DFT results

transition-state theory on HSE06-D3(BJ)//r2SCAN+rVV10 run on OH-terminated amorphous HfO2 (6.7 OH nm⁻²), reaction O-H* + ZrCl4 → O-ZrCl3* + HCl at a full inhibitor layer of butanethiol (bound by BuSH + OH* → C4H9S* + H2O; 3.3 per nm²), supercell area 1.19 nm², p_gas = 10 Pa (remark: not checked against measurements; from a constrained structure, not a true saddle; one patch of a glass that a learned potential made; the separated products may be too high; with estimated vibrations) finished: log₁₀ of the net reaction rate per surface site (s⁻¹) at 150 °C, side reactions ignored = 3.2, log₁₀ of the net reaction rate per surface site (s⁻¹) at 250 °C, side reactions ignored = 4.1, log₁₀ of the net reaction rate per surface site (s⁻¹) at 350 °C, side reactions ignored = 4.1